DFT results

## Pca2₁ HfO2, (001) film at 0% biaxial strain, uniform polarization reversal through the tetragonal structure
HSE06 on r2SCAN+rVV10 geometries results
remark: not checked against measurements
switching barrier E_b: 83.3 meV per formula unit

## cubic In2O3, Co_In, charge 0, spin 2, on the In site with 6 O at a mean 2.18 Å, about S6 symmetry, nucleus: In with 6 O at 2.13 to 2.24 Å, 3.81 Å from the atom with the most spin, mean of 6 alike
HSE results
remark: the isotropic part lacks core polarization
smallest-magnitude principal value of the ¹¹⁵In hyperfine tensor: -0.48 MHz
principal ¹¹⁵In hyperfine coupling constant of intermediate magnitude: -2.38 MHz
A(¹¹⁵In) principal value (largest in magnitude): -2.65 MHz

## CH3C(CH)CH2_ads on molybdenum (110)
r2SCAN+rVV10//rev-vdW-DF2 results
remark: the same calculation in rev-vdW-DF2 missed its lab check
ΔE_f [CH4(g)/H2(g) reference]: 2.09 eV

## SiBr3I* dissociation to SiBr3* + I* over the hexagonal MoSi2(10-11) surface with Si termination
rev-vdW-DF2 results
remark: the surface itself rearranges
Si–I distance in the transition state, breaking bond: 2.77 Å
transition-state imaginary-mode wavenumber with immobile slab atoms, sign dropped: 12 cm⁻¹
net Bader charge on the adsorbate in the activated complex: -0.31 e
ZPE correction to E_a,fwd: -0.02 eV

## adsorbate-free W(110), surface W atom (bonded to H and 10 W, and to C and Hf of the adsorbate; 0.1 Å above the adsorbate-free surface's top heavy atom; one of 3 alike) beside reacted HfCp2Me2 (split into C10H10Hf (on W) and 2 × CH3 (on W)), coverage 0.88 per nm²
r2SCAN+rVV10 results
remark: other products may be lower
d_W-H: 2.08 Å
minimum W–W bond length: 2.71 Å
largest bonded W–W distance: 3.28 Å
tungsten–carbon bond distance to the adsorbate: 2.46 Å
tungsten–hafnium bond distance to the adsorbate: 2.88 Å

## am-Al2O3 with a surface F concentration of 7.2 at./nm², intact adsorbed XeF2, coverage 0.90 per nm²
r2SCAN on r2SCAN+rVV10 geometries results
remark: one small patch, and a learned potential made the glass; the surface is metastable, as it has a lower form; at best metastable, as a reacted form is lower
vacuum level (VL) shift due to the adsorbate, referenced to the adsorbate-free surface: -0.85 eV

## Y2Al (Pnma), r2SCAN structure, axes b < a < c
r2SCAN+SOC + Boltzmann transport with a constant relaxation time results
remark: the same calculation in r2SCAN missed its lab check on Hall coefficients for a constant mean free path
295 K ordinary Hall coeff. (low field, B along a, − for electrons, + for holes): 0.554 ×10⁻¹⁰ m³/C
initial slope dρ_H/dB of the ordinary Hall resistivity for B ∥ b at 295 K (negative if electron-like): 1.63 ×10⁻¹⁰ m³/C
ordinary part of the weak-field Hall coefficient at 295 K for H//c (R_H < 0 if electron-like): -9.61 ×10⁻¹⁰ m³/C
directional mean of the ordinary Hall coefficient for ω_cτ ≪ 1 at 295 K (R_H < 0 for electrons): -2.47 ×10⁻¹⁰ m³/C

## Co (Fm-3m), Mn_Co–Mn_Co defect pair, 108-site supercell, 4.98 Å apart, on lattice sites 4.97 Å apart, sharing 1 host neighbour, parallel moments
r²SCAN results
local magnetic moment on Mn: 3.43 μB

## clean TiN(100) surface with an adsorbed Ni_5 cluster, lowest form found, unreacted with the surface
RPBE results
remark: the same calculation in r2SCAN+rVV10 missed its lab check
per-atom dissociation energy of the supported cluster into isolated adatoms: 0.97 eV
ΔE for detaching one adatom to infinite separation on the surface: 1.51 eV
energy per metal atom referenced to the bulk phase of the metal: 0.98 eV
mean adsorption energy per atom relative to free atoms (positive = exothermic): 3.16 eV
splitting energy into 3-atom + 2-atom adsorbed clusters: 1.86 eV

## a-InGaZnO4 model prepared by cooling at 270 K/ps, Zn atom (neighbours O at 1.91, 1.96, 2.00 and 2.08 Å; nearest metal Zn at 2.89 Å; 2.42 Å from the defect) at an O vacancy (charge +2; the missing O was bonded to 1 In, 1 Ga and 2 Zn; nearest metals In at 2.4 Å, Zn at 2.4 Å, Ga at 2.6 Å, Zn at 3.0 Å and Zn at 3.2 Å)
r2SCAN ΔSCF results
remark: not checked against measurements; a learned potential made the glass; without the cell's charged background, about 0.2 eV higher per unit of positive charge
Zn 2p core-level binding energy shift relative to the Zn average in the defect-free film: 0.28 eV

## aqueous half-reaction [Co(H2PO4)(H2O)5]²⁺ + e⁻ ⇌ [Co(H2PO4)(H2O)5]⁺, ligand, in any protonation state: phosphate
ωB97M-V/SMD//B3LYP-D4 with no outer waters and a literature proton hydration energy results
remark: this method missed its lab check; the method's mean absolute error on like measurements is 0.49 V
standard reduction potential vs. SHE: 2.47 V

## isolated neutral Fe–Ta atom pair, lowest electronic state found, relative to the separate atoms
scalar-relativistic Hartree-Fock results
remark: not checked against measurements
V(r = 0.7 Å): 679.5 eV
V(r = 0.8 Å): 376.5 eV
V(r = 0.9 Å): 215.7 eV

## H–Si(100)(2×1) with one Si–H bond per dimer atom, Si atom (in Cl5Si2; bonded to 2 Cl and Si, and to Si of the surface) of the adsorbed product of the step Si-H* + Si2Cl6 → Si-Si(SiCl3)Cl2* + HCl (SiCl3 = trichlorosilyl), coverage 0.85 per nm²
PBEsol ΔSCF on r2SCAN+rVV10 geometries results
remark: not checked against measurements; the product may have lower forms
Si 2p3/2 binding energy shift relative to Si bonded to 3 Cl and Si in gas-phase Si2Cl6: -2.84 eV

## monoclinic HfO2, space group P21/c, with La on 9.38% and P on 9.38% of cation sites, stress-free, one quasi-random Hf26La3P3O64 cell
r2SCAN+rVV10 results
remark: not checked against measurements
orientationally averaged ε_∞: 4.36

## the gas-phase dissociative ionization e⁻ + InMe(NHtBu) → In(NHtBu)⁺ + CH3 + 2 e⁻
PBE0-D3(BJ)//ωB97X-D3(BJ) results
remark: not checked against measurements
thermochemical threshold at 0 K: 7.82 eV

## amorphous InZnO_x (In/Zn = 1/3), In atom (bonded to 6 O; 3.69 Å from the defect) at an O vacancy holding one H (charge +1; as H on metal; the missing O was bonded to 2 In and 2 Zn; nearest metals Zn at 1.8 Å, Zn at 2.3 Å, In at 2.5 Å, In at 2.6 Å and Zn at 2.8 Å)
r²SCAN results
remark: not checked against measurements; a learned potential made the glass; without the cell's charged background, about 0.2 eV higher per unit of positive charge; with the core hole its sign may differ
In 1s binding energy shift without final-state effects, relative to the In average in the defect-free film: 0.04 eV
ΔE_B(In 1s, initial state) with respect to the same site in the defect-free cell: -0.05 eV

## bare MgO(100), etch step *Mg + *OH + HCl(g) → *Mg-Cl + H2O(g) (HCl turning OH into H2O; once the site has reacted with 1 HCl), 1.41 nm² cell
r2SCAN+rVV10 results
Mg-Cl distance at the transition state (a bond that the reaction forms): 2.51 Å
O-H distance at the transition state (a bond that the reaction forms): 1.20 Å
chlorine–hydrogen separation in the transition state for the bond that breaks: 1.58 Å
O-Mg distance at the transition state (a bond that the reaction breaks, shortest of 5): 2.29 Å
O-Mg distance at the transition state (a bond that the reaction breaks, longest of 5): 2.87 Å
lower bound on the magnitude of the TS imaginary frequency: 280 cm⁻¹

## Ca/Si co-doped zinc-blende GaN (25% Ca and 25% Si, as fractions of cation sites), stress-free, one quasi-random Ga24Ca12Si12N48 cell
HSE06 on r2SCAN+rVV10 geometries results
remark: this method missed its lab check
computed E_gap (counting any defect levels): 2.27 eV

## vitreous GeS2, reaction Ge-S + HF → Ge-F + H-S of one molecule with one Ge-S bond, at one 2.35 Å bond picked for a low transition state, with the attacked Ge bonded to 2 S, and the leaving S to 2 Ge at an angle of 83° to the bond
r2SCAN on r2SCAN+rVV10 geometries results
remark: not checked against measurements; a learned potential made the glass
pre-reactive complex energy relative to the separated reactants (free molecule and empty glass): -0.15 eV

## wurtzite Al0.75Sc0.25N doped with 16.7% Y on the cation sites, (0001) film at +3% biaxial strain, one quasi-random Al28Sc12Y8N48 cell
r²SCAN results
remark: not checked against measurements
static relative permittivity ε_r normal to c at constant strain: 11.03
c-axis static dielectric constant, strain-clamped: 17.04

## gaseous AlC6H16NO in the saturated vapor over solid Al2(dmae)2(Me)4, molecular crystal, space group Pccn, 4 formula units per primitive cell, hypothetical packing copied from the In analogue
r2SCAN+rVV10//rev-vdW-DF2 results
remark: the same calculation in rev-vdW-DF2 missed its lab check on differences between like compounds; melting and decomposition are ignored
mole fraction at T(P_vap = 1 Torr): 0.0029

## a-SiO2 with an OH site density of 4.1 sites/nm², reaction [C2H3O2]* + Ru(dmbd)(CO)3 → [C2H3O2]Ru(dmbd)(CO)2* + CO (Ru(dmbd)(CO)3 = tricarbonyl(2,3-dimethylbutadiene)ruthenium) at a full inhibitor layer of acetic acid (bound by AcOH + OH* → C2H3O2* + H2O; 3.4 per nm²), less one molecule per cell,, 1.45 nm² cell
ωB97M-V//r2SCAN+rVV10 results
remark: not checked against measurements; one patch of a glass that a learned potential made; the slab has a lower form
ΔE, separated reactants → adsorbed products: 0.34 eV
overall reaction energy, separated reactants to separated products: 0.54 eV

## the reaction SiBr3I* → SiBr2I* + Br* on Si-terminated ZrSi2(021) (axes c < a < b)
r2SCAN+rVV10//rev-vdW-DF2 results
remark: not checked against measurements
reaction energy with each species adsorbed separately: -1.89 eV

## gaseous Ta(NEtMe)2, name: bis(ethylmethylamido)tantalum
B2GP-PLYP-D3(BJ)//ωB97X-D3(BJ) results
remark: not checked against measurements; a ground state's spin is unsure
adiabatic IP (cation undergoes rearrangement): 5.47 eV

## hydrogen interstitial near the heterointerface of an amorphous HfO2 film on amorphous InGaZn4O7, 3.9 Å into the amorphous InGaZn4O7 from interface 2, bonded to 1 O at charge +1, bonded to 2 Zn at charge -1
HSE results
remark: one site in one model
net spin polarization N↑ − N↓ in charge state +1: 0.00 μB
d(H–O), shortest bond of the H atom, q = +1: 0.969 Å
q_IAO(H), charge state +1: 0.37 e

## electron-attachment-induced cleavage of vapor-phase SnF(NH2)2 into neutral Sn(NH2)2 and the atomic fluorine anion
r2SCAN-D4//ωB97X-D3(BJ) results
remark: not checked against measurements
thermochemical threshold at 0 K: 0.07 eV

## a free-standing (001) film of 6 cation layers cut from tetragonal (P42/nmc) ZrO2, indexed on a 3.6 × 3.6 × 5.2 Å cell, 1×2 cell, bare
HSE06 on r2SCAN+rVV10 geometries results
remark: not checked against measurements; the k-mesh can miss a band edge
E_vac − E_CBM(bulk) averaged over both faces: 3.14 eV

## aqueous [Pt(NH3)(H2O)3]²⁺, square planar, singlet
B3LYP-D4/C-PCM with 12 explicit outer waters results
average Pt–NH3 bond length: 2.034 Å
average Pt–OH₂ bond length: 2.056 Å
n_HB donated to outer-shell waters: 8
number of hydrogen bonds donated to the solute by outer-shell water molecules: 2

## gas-phase dissociative ionization e⁻ + CF2CFCF2 → CF2=C=CF2 + F⁺ + 2 e⁻, parent molecule: pentafluoroallyl radical
ωB97M-V//ωB97X-D3(BJ) results
remark: not checked against measurements
thermochemical threshold at 0 K: 20.17 eV

## cubic SrTiO3 (Pm-3m), H on O's site
r²SCAN results
Q_Bader(H), q = +1: -0.66 e

## Al0.25Ga0.75N with Si3N4 films on its polar faces, N atom (bonded to 2 Al at 1.88 to 1.90 Å and 2 Ga at 1.97 Å; 1.3 Å into the Al0.25Ga0.75N from the interface at the metal face (0001) of Al0.25Ga0.75N) in a stack
HSE results
remark: one small model of the interface
ground-state IAO charge of N: -0.97 e

## ZnO, Ni_Zn, charge +1, spin 3/2, about C3v symmetry, nucleus: O with 1 Ni at 1.87 Å and 3 Zn at 2.03 Å, 1.87 Å from the atom with the most spin, mean of 4 alike
PBEsol on HSE06 geometries results
a_iso(¹⁷O): -14.9 MHz
A_dip(¹⁷O) (A∥ = A_iso + 2A_dip): -6.62 MHz
nuclear quadrupole coupling constant of ¹⁷O: -2.05 MHz
spin density integrated over the atom's Voronoi cell: 0.219 electrons